{"compound": "ordered In0.75Al0.25P0.75Sb0.25", "space_group": "Cm", "method": "DFT-r2SCAN", "length of lattice vector a [Å]": 15.54, "unit-cell parameter b [Å]": 4.225, "unit-cell parameter c [Å]": 7.282}
{"compound": "La2GeS5", "space_group": "Pbam", "system": "(100) surface plane, 3.9 Å thin film", "method": "optB88-vdW", "calculated energy gap [eV]": 0.7}
{"compound": "Ga5Rh2", "space_group": "P-1", "system": "neutral Vac_Ga defect (12-fold site), 28-site supercell", "method": "r²SCAN+SOC", "electronic DOS in a window of about ±0.4 eV centered on the Fermi energy [states/eV per atom]": 0.238}
{"compound": "Sn6Ru4Y", "space_group": "I-42m", "system": "(001) surface plane, 4.9 Å thin film", "method": "DFT-r2SCAN", "surface energy σ [J m-2]": 1.5}
{"compound": "Cr9Li2Si16", "space_group": "P1", "system": "close pair", "method": "GAM", "M_tot per cell [μ_B]": 5.915, "highest spin magnetic moment among all atomic sites [μ_B]": 1.170}
{"compound": "double perovskite lanthanum zinc titanate", "system": "(010) surface plane, 8.4 Å thin film", "method": "DFT-PBEsol", "surface energy σ [J m-2]": 1.1}
{"compound": "TaFr2OCl5", "space_group": "I4mm", "system": "(100) surface plane, 14.2 Å thin film", "method": "DFT-HSE06", "ionization energy [eV]": 7.6}
{"compound": "ordered Sn0.5Si3.5Ge3C", "space_group": "Imm2", "system": "neutral Vac_Si defect (next to 2 C and 2 Ge), 32-site supercell", "method": "DFT-r2SCAN", "electronic DOS in a window of about ±0.4 eV centered on the Fermi energy [states/eV per atom]": 0.228}